With DD-PBE0 on HSE06 geometries, we obtain for Cu on Zn's site next to S on O's site in wurtzite ZnO (space group P63mc) (charge +2, spin 1/2, about C1 symmetry, nucleus: Zn with 4 O at 1.91 to 2.03 Å and 1 Cu at 2.59 Å, 2.59 Å from the atom with the most spin) (remark: the isotropic part lacks core polarization) an isotropic ⁶⁷Zn hyperfine coupling a of -7.13 MHz and an axial ⁶⁷Zn hyperfine coupling b (A∥ = a + 2b) of 0.84 MHz.

Calculations on the Zn–Zn complex (Zn_{Al}–Zn_{Al}) in α-Al2O3 (charge 0, spin 1, about Ci symmetry, nucleus: Zn with 6 O at 1.91 to 2.16 Å, part of the defect, 1.98 Å from the atom with the most spin, mean of 2 alike) with DFT-HSE06 (remark: HSE06, which gave the structure, may spread the hole too far; the isotropic part lacks core polarization) yield an isotropic ⁶⁷Zn hyperfine coupling a of -27.6 MHz and an axial ⁶⁷Zn hyperfine coupling b (A∥ = a + 2b) of 2.28 MHz.

With PBEsol on HSE06 geometries, we obtain for substitutional Zn on the La site (Zn_{La}) in hexagonal La2O3 (charge 0, spin 1/2, about Cs symmetry, nucleus: Zn with 4 O at 2.00 to 2.11 Å, part of the defect, 3.33 Å from the atom with the most spin) (remark: a lower, rearranged state exists; the isotropic part lacks core polarization) an isotropic ⁶⁷Zn hyperfine coupling a of -1.97 MHz and an axial ⁶⁷Zn hyperfine coupling b (A∥ = a + 2b) of 0.13 MHz.

With DFT-HSE06, we obtain for the Hf–Zn complex (Hf_{In}–Zn_{Ga}) in InGaZnO4 (space group P2/m) (Ga and Zn ordered in rows, charge +1, spin 1/2, on the In site with 6 O at a mean 2.19 Å, about Cs symmetry, nucleus: Zn with 4 O at 1.96 to 1.99 Å, part of the defect, 2.64 Å from the atom with the most spin) (remark: the isotropic part lacks core polarization) an isotropic ⁶⁷Zn hyperfine coupling a of -12.1 MHz and an axial ⁶⁷Zn hyperfine coupling b (A∥ = a + 2b) of 1.15 MHz.